[GGA-PBE] NaGdO2 (I4_1/amd), (001) slab, film 5.3 angstroms in thickness: E_vac − E_CBM = 1.62 eV
[WC] TaW (Cmmm), (010) surface, 4.6 Å film: work function Φ = 4.76 eV